Calculated properties

We ran TASK on Sn on Ga's site with added F near the interface of amorphous SiO2 on amorphous InGaZnO4 (model 2) (2.5 Å into the amorphous InGaZnO4 from interface 1) (remark: one site in one model; one charge is only metastable; includes a wider rearrangement of the stack; the same calculation in HSE06 missed its lab check) and found that its transition level above valence band of amorphous InGaZnO4 (+1/0) is -3.43 eV.
We ran HISS on a Ga vacancy near the interface of amorphous Al2O3 on amorphous InGaZnO4 (0.4 Å into the amorphous InGaZnO4 from interface 1) (remark: one site in one model; a metastable level in HSE06; the defect moves or rebonds away from this site; includes a wider rearrangement of the stack; the same calculation in HSE06 missed its lab check) and found that its transition level above valence band of amorphous InGaZnO4 (+3/+2) is 1.21 eV.